CuIn$_{3}$P$_{2}$Te$_{2}$ (space group P$\bar{4}$m2, tetragonal) by DFT-PBEsol -> arithmetic mean of the Voigt and Reuss shear moduli 25.09 GPa, Hill-averaged Young's modulus 65.76 GPa, c$_{11}$ 95.77 GPa, c$_{12}$ 31.41 GPa, c$_{13}$ 46.75 GPa, c$_{33}$ 79.77 GPa
LaAgCuGa3 (space group P-6m2) by PET-MAD-S 1.6 (machine-learned potential) -> arithmetic mean of the Voigt and Reuss shear moduli 35.39 GPa, Hill-averaged Young's modulus 90.73 GPa, c$_{11}$ 105.3 GPa, c$_{12}$ 40.65 GPa, c$_{13}$ 47.36 GPa, c$_{33}$ 154.2 GPa
RuPdZn$_{2}$ (space group Fm$\bar{3}$m, cubic) by MACE-MPA-0 (machine-learned potential) -> arithmetic mean of the Voigt and Reuss shear moduli 63.35 GPa, Hill-averaged Young's modulus 165.8 GPa, c$_{11}$ 194.4 GPa, c$_{12}$ 119.2 GPa, c$_{44}$ 89.85 GPa, isotropic Poisson ratio (VRH) 0.308
AcLuO$_{2}$Se (space group C2/m, monoclinic) by DFT-PBEsol -> arithmetic mean of the Voigt and Reuss shear moduli 51.18 GPa, Hill-averaged Young's modulus 131.5 GPa, frequency of the highest optical mode at Γ in the computed cell 504.4 cm^-1, mixing energy relative to Ac$_{2}$O$_{2}$Se and Lu$_{2}$O$_{2}$Se in the P$\bar{3}$m1 structure 62.98 meV/atom, isotropic Poisson ratio (VRH) 0.285, longitudinal sound velocity v$_{l}$ (polycrystalline) 4.358 km s⁻¹
SiGe3O8 (space group C2) by PET-OMAD-S (machine-learned potential) -> arithmetic mean of the Voigt and Reuss shear moduli 26.69 GPa, Hill-averaged Young's modulus 53.73 GPa, frequency of the highest optical mode at Γ in the computed cell 1034 cm^-1, mixing energy relative to SiO$_{2}$ and GeO$_{2}$ in the P41212 structure 6.921 meV/atom, isotropic Poisson ratio (VRH) 0.006, longitudinal sound velocity v$_{l}$ (polycrystalline) 3.904 km s⁻¹
indium niobate (space group P2/c, monoclinic) by PET-OMAD-S (machine-learned potential) -> arithmetic mean of the Voigt and Reuss shear moduli 61.51 GPa, Hill-averaged Young's modulus 164.5 GPa, isotropic Poisson ratio (VRH) 0.337, longitudinal sound velocity v$_{l}$ (polycrystalline) 6.340 km s⁻¹, polycrystalline transverse sound velocity 3.142 km s⁻¹, θ$_{D}$ from the mean sound velocity 457.7 K
WNbSi$_{2}$ (space group P4mm, tetragonal) by PET-OMAD-S (machine-learned potential) -> arithmetic mean of the Voigt and Reuss shear moduli 97.30 GPa, Hill-averaged Young's modulus 250.1 GPa, c$_{11}$ 277.3 GPa, c$_{12}$ 149.7 GPa, c$_{13}$ 146.5 GPa, c$_{33}$ 310.4 GPa
PbSiO$_{4}$ (space group C222$_{1}$, orthorhombic) by DFT-PBEsol -> arithmetic mean of the Voigt and Reuss shear moduli 10.96 GPa, Hill-averaged Young's modulus 27.00 GPa, frequency of the highest optical mode at Γ in the computed cell 972.4 cm^-1, isotropic Poisson ratio (VRH) 0.232, longitudinal sound velocity v$_{l}$ (polycrystalline) 2.371 km s⁻¹, polycrystalline transverse sound velocity 1.401 km s⁻¹
Co4Al4Si3Ge (space group I4mm) by SevenNet-l3i5 (machine-learned potential) -> arithmetic mean of the Voigt and Reuss shear moduli 31.39 GPa, Hill-averaged Young's modulus 87.67 GPa, frequency of the highest optical mode at Γ in the computed cell 366.4 cm^-1, mixing energy relative to CoAlGe and CoAlSi in the P4/nmm structure -2.834 meV/atom, isotropic Poisson ratio (VRH) 0.397, longitudinal sound velocity v$_{l}$ (polycrystalline) 6.003 km s⁻¹
NbRu$_{3}$Si$_{2}$ (space group P4/mmm, tetragonal) by PET-OMat-S (machine-learned potential) -> arithmetic mean of the Voigt and Reuss shear moduli 85.67 GPa, Hill-averaged Young's modulus 229.2 GPa, c$_{11}$ 386.0 GPa, c$_{12}$ 127.2 GPa, c$_{13}$ 190.8 GPa, c$_{33}$ 325.4 GPa
LaTeF (space group P4/nmm, tetragonal) by PET-OMAD-S (machine-learned potential) -> arithmetic mean of the Voigt and Reuss shear moduli 27.05 GPa, Hill-averaged Young's modulus 69.44 GPa, c$_{11}$ 64.33 GPa, c$_{12}$ 45.99 GPa, c$_{13}$ 46.41 GPa, c$_{33}$ 77.68 GPa
Cu$_{2}$Ga$_{2}$SeTe$_{3}$ (space group C2, monoclinic) by DFT-PBEsol -> arithmetic mean of the Voigt and Reuss shear moduli 27.53 GPa, Hill-averaged Young's modulus 71.53 GPa, isotropic Poisson ratio (VRH) 0.299, longitudinal sound velocity v$_{l}$ (polycrystalline) 4.015 km s⁻¹, polycrystalline transverse sound velocity 2.149 km s⁻¹